hexagonal La2O3 (P-3m1), Zr on La's site next to a vacancy of O, charge -2, spin 3/2, on the O site with 4 La at a mean 2.39 Å, about C3v symmetry, nucleus: La with 7 O at 2.39 to 2.79 Å, 3.87 Å from the atom with the most spin, mean of 3 alike by HSE06 (remark: hardly checked against measurements for such a metal; the orbital term is left out, and may be large; the isotropic part lacks core polarization) => ¹³⁹La A-tensor principal component (smallest in magnitude) 0.52 MHz, lanthanum-139 principal hyperfine constant A2 (second largest in magnitude) 0.81 MHz, principal ¹³⁹La hyperfine coupling of largest magnitude 2.62 MHz